DFT results

PbSn₃Se₂S₂ in Cmmm, #65 by HISS+SOC => computed bandgap energy 0.00 eV
Hf₂ZrTiO₈ in Cmm2, #35 by HSE => computed bandgap energy 4.31 eV
Hf₂SnS₆ in P-3m1, #164 by SCAN+rVV10 => computed bandgap energy 1.35 eV
monoclinic HfO2 in P21/c by PBE0-1/3 => computed bandgap energy 7.18 eV [observed: band gap = 5.8 eV (monoclinic)]